First-principles data

When the v_Y⁰ defect in B1 yttrium monoarsenide (32 atoms per supercell) is calculated with LDA, the density of states within about 0.4 eV of the Fermi level is 0.272 states/eV per atom.

We ran GGA-PBEsol on a (010)-oriented film of Au-Cu-Sn compound AuCuSn2 (~11 Å thick ({0001} of the parent hexagonal lattice), outermost Sn replaced by In) and found that its work function is 4.16 eV.

When a (010)-oriented film of cobalt platinum silicide CoPtSi2 (thickness: approx. 12 Å, indexing: ordered cell) is calculated with GGA-PBEsol, the density of states within about 0.2 eV of the Fermi level is 0.309 states/eV per atom.

We ran r²SCAN on the (010) surface of W3SiGe5 (Fmm2) (21.2 Å film) and found that its density of states within about 0.2 eV of the Fermi level is 0.438 states/eV per atom.

Experiment gives TaN (phase not stated) a work function of 4.3 eV (film, approximate, gate metal). When the (10-10) ε-tantalum mononitride surface (P-62m) (7.6-Å-thick slab) is calculated with GGA-PBE, the work function is 4.30 eV.

We ran r2SCAN+D3(BJ) on the Sn_Sb defect (site 3 of 3) in BiSb3Se2Te4 (R3m) (Sn doping level: 11.1%) and found that its calculated gap between filled and empty levels is 0.000 eV.

When the (001) α-cristobalite-like carbon dioxide surface (5.6-Å-thick slab) is calculated with MACE-MPA-0 (machine-learned potential), the surface energy is -0.50 J/m².

We ran HSE06 on cubic caesium silver indium chloride and found that its calculated widest gap near the Fermi level is 2.409 eV and its calculated gap between filled and empty levels is 2.409 eV.

We ran PBE0 on Al3PSb2 (Imm2) and found that its calculated widest gap near the Fermi level is 2.247 eV and its calculated gap between filled and empty levels is 2.247 eV.

When the (100) tetragonal strontium hafnium oxide surface (I4/mcm) (8.7-Å-thick slab) is calculated with PET-OMAD-S (machine-learned potential), the surface energy is 1.29 J/m².

When the Si_B defect (site 4 of 4) in AlB4N4P (R3m) (substitution level 1/16) is calculated with GGA-PBE, the substitution energy is 4.31 eV.

As measured, bulk MgO (rock-salt, Fm-3m) has a band gap of 8.0 eV (approximate value). We ran HSE06@PBE on the (110) B1 magnesia surface (10.5-Å-thick slab) and found that its calculated smallest direct gap is 3.623 eV.